{"compound": "Li3PSeS3", "space_group": "Aem2", "method": "MACE-MPA-0+D3(BJ) (machine-learned potential)", "bulk modulus K [GPa]": 36}